We ran RPBE on V₂RuCoSi₂ (Pmn2₁) and found that its D(E) averaged from about 0.4 eV below to about 0.4 eV above E_F is 0.906 states/eV per atom.

When zinc-blende AlP (F-43m) is calculated with vdW-DF-cx, the cell volume per atom is 20.9 Å3/atom.

We ran PBE on a (11-20) slab of Sr₂NF (R-3m) (3.8 Å thick) and found that its surface energy per unit area is 0.66 J m⁻².

When ordered CoNiHf₀.₅Zr₀.₅Si₂ (C222) is calculated with PBE, the net spin moment is 0.12 μB/atom.